First-principles data

compound & symmetry & functional & remark & energy of mixing from Ga3AlAs3Sb and Ga3InAs3Sb in the R3m structure [meV/atom] \\
\hline
ordered Ga0.75Al0.125In0.125As0.75Sb0.25 & Pm & vdW-DF3-opt2 & doubtful: it includes the strain energy of another functional's geometry & -0.942 \\